DFT results

compound, space group, case, functional, remark, result
AsP5, Cm, -, r2SCAN+rVV10, doubtful: it includes the strain energy of another functional's geometry, formation energy from the elements 0.03 eV/atom
Ti3MoIr2, #65, "(100)-oriented surface, 10.9 Å slab", DFT (LDA), doubtful: it includes the strain energy of another functional's geometry, surface energy σ 3.08 J/m2
Cd4S3Se, #12, "Br_S defect (site 2 of 2), substitution level 1/12", DFT (PBEsol), -, substitution energy E_sub -0.52 eV
TiRuAl2, #216, "V_Al⁰ defect (next to 4 Al and 4 Ti), 32-atom simulation cell, with respect to the elemental phases", SevenNet-l3i5 (machine-learned potential), -, defect formation energy -0.22 eV